Task: estimate the TM result for the Mn-Co-Pt compound Mn₂Co₅Pt (P4mm, no. 99).
Answer: DOS within ~0.2 eV of EF 0.879 states/eV per atom, near-EF spin polarization -39.23 % and largest local magnetic moment (spin contribution) 3.388 Bohr magnetons